| Crystal | System | Functional | Shortest distance from the molecule's N to the surface's Cl [Å] | Net Bader charge of the adsorbed molecule [e] |
|---|---|---|---|---|
| Cu(100), with half a layer of Cl in fourfold hollows (c(2×2)) | (dimethylamino)trimethylsilane adsorbed, surface cell area 1.01 nm² | r2SCAN+rVV10 | 3.16 | 0.12 |